Calculated properties

r2SCAN+rVV10 gives SmCuO2 (space group R-3m) a density of 6.23 g/cc and an energy relative to competing phases of 67 meV/atom.

HSE06 predicts that WO3 (space group P212121) has a calculated bandgap of 3.18 eV. Experiment gives WO3 (γ, monoclinic I) a band gap of 2.6 eV (298 K).

r²SCAN gives Ba3O(CO4) (space group C2/c) a calculated direct band gap of 4.14 eV.

r²SCAN gives NaLi2AlH6 (space group R3) a cell volume per atom of 9.1 Å³/atom.

r²SCAN predicts that Th7Ir3 (space group P6_3mc) has a shear modulus of 27 GPa and a modulus of elasticity of 73 GPa.

PBE predicts that RbMnTe2 (space group I-4m2) has a total magnetic moment per atom of 1.00 μB per atom.

PBE predicts that Ni3Si3Se2S (space group Pmn21) has a shear modulus of 64 GPa and a modulus of elasticity of 162 GPa.

G0W0 from r2SCAN predicts that Ba2MgB6O12 (space group R-3m) has a calculated Eg,dir − Eg (G0W0, no excitonic effects) of 0.26 eV.